Calculated properties

Q: What does PET-OMat-S (machine-learned potential) give for rhombohedral In₅Al₂P₇ in R3m?
A: The E_f is -0.32 eV atom⁻¹.

Q: What does AM05 give for Ga2AlAsBi2 in P3m1 (remark: doubtful: it includes the strain energy of another functional's geometry)?
A: The E_f is 0.01 eV atom⁻¹.

Task: estimate the r2SCAN+rVV10 result for orthorhombic PdPtSi₂ in Pmc2₁.
Answer: E_f -0.61 eV atom⁻¹

Task: estimate the revTPSS result for SrCaMgAsSb in Cmc21 (remark: doubtful: it includes the strain energy of another functional's geometry).
Answer: E_f -1.07 eV atom⁻¹

Q: What does LAK give for orthorhombic TiNbRu₄Al₂ in Pmm2 (remark: doubtful: it includes the strain energy of another functional's geometry)?
A: The E_f is -0.45 eV atom⁻¹.

Q: What does DFT (LDA) give for tetragonal ordered GaP₀.₈As₀.₂ in I-4m2 (remark: doubtful: it includes the strain energy of another functional's geometry)?
A: The E_f is -0.38 eV atom⁻¹.

Task: estimate the vdW-DF-cx result for Ga2AlB2Sb5 in R3m.
Answer: E_f 0.22 eV atom⁻¹

Q: What does DFT-HSE06 give for Y2Ir3Zn in R-3m?
A: The E_f is -0.80 eV atom⁻¹.

Q: What does SOGGA11 give for rhombohedral BaCaBiSbO₆ in R3 (remark: doubtful: it includes the strain energy of another functional's geometry)?
A: The E_f is -1.61 eV atom⁻¹.

Q: What does DFT-HSE06 give for hexagonal RuGeSi in P-62m?
A: The E_f is 0.02 eV atom⁻¹.

Q: What does PET-OMat-S (machine-learned potential) give for HfNbVN3 in P312?
A: The E_f is -1.12 eV atom⁻¹.

Q: What does PET-OMat-S (machine-learned potential) give for tetragonal Zr₂AuAl₂ in P4/mbm?
A: The E_f is -0.59 eV atom⁻¹.

Task: estimate the DFT-HSE06 result for Cs2TlGaSe6 in Cm.
Answer: E_f -0.53 eV atom⁻¹

Q: What does DFT-PBEsol give for tetragonal YNi₂Ga₂C in P4/mmm?
A: The E_f is -0.35 eV atom⁻¹.

Q: What does DFT-PBEsol give for tetragonal AlNbPt₂ in P4/mmm?
A: The E_f is -0.84 eV atom⁻¹.

Task: estimate the DFT-HSE06 result for cubic CaCd₂La in Fm-3m (remark: doubtful: it includes the strain energy of another functional's geometry).
Answer: E_f -0.39 eV atom⁻¹

Q: What does DFT-r2SCAN give for tetragonal K₂CdGeS₄ in I-4?
A: The E_f is -1.03 eV atom⁻¹.

Q: What does MACE-MPA-0 (machine-learned potential) give for monoclinic H₂MgO₂ in Cm?
A: The E_f is -1.88 eV atom⁻¹.
In experiments on H2MgO2 (trigonal, P-3m1), the formation enthalpy is -924.7 kJ/mol (298 K).

Task: estimate the DFT-r2SCAN result for orthorhombic Ti₂Ir₃RhSn₂ in C222.
Answer: E_f -0.69 eV atom⁻¹

Task: estimate the PET-OMat-S (machine-learned potential) result for tetragonal W₂ZnSi₃ in P4mm.
Answer: E_f -0.08 eV atom⁻¹

Task: estimate the MACE-MPA-0 (machine-learned potential) result for monoclinic Ba₃Mg₃Pd₃Zn₂Cd in Cm.
Answer: E_f -0.43 eV atom⁻¹

Task: estimate the MACE-MPA-0+D3(BJ) (machine-learned potential) result for tetragonal AcAgOSe in P4/nmm.
Answer: E_f -2.11 eV atom⁻¹

Q: What does DFT-PBEsol give for monoclinic Ni₅Pt₃Al₂ in Pm?
A: The E_f is -0.43 eV atom⁻¹.

Task: estimate the r2SCAN+D3(BJ)-ATM result for monoclinic WTiSn₂S₈ in C2/m.
Answer: E_f -0.78 eV atom⁻¹

Task: estimate the DFT-HSE06 result for Sc3As2S in P-3m1.
Answer: E_f -1.77 eV atom⁻¹

Q: What does DFT-HSE06 give for rhombohedral CsRbPdH₂ in R3m?
A: The E_f is -0.32 eV atom⁻¹.

Q: What does SOGGA give for hexagonal HfZr₂ in P6/mmm?
A: The E_f is -0.04 eV atom⁻¹.

Q: What does SevenNet-0+D3(BJ) (machine-learned potential) give for Pb2OFI in Cmme?
A: The E_f is -1.55 eV atom⁻¹.

Task: estimate the DFT-PBEsol result for hexagonal perovskite BaNiO₃.
Answer: E_f -1.78 eV atom⁻¹

Q: What does DFT-PBEsol give for Fe5Ga in Cmmm?
A: The E_f is -0.07 eV atom⁻¹.

Q: What does SevenNet-0 (machine-learned potential) give for monoclinic Cs₂Rb₂HFBr₂ in P2/m?
A: The E_f is -1.60 eV atom⁻¹.

Q: What does DFT-r2SCAN give for HfZrCoNi in Amm2?
A: The E_f is -0.37 eV atom⁻¹.